First-principles data

## tungsten molybdenum boride (WMo2B2) (P4/mbm), slab: large
RPBE results
ΔE_C* − ΔE_O* (RPBE): 3.12 eV

## Pt15Zn13Al4 intermetallic (P4mm), slab: large
RPBE results
remark: +4.57 eV and +3.29 eV on other faces
ΔE_C* − ΔE_O* (RPBE): 4.17 eV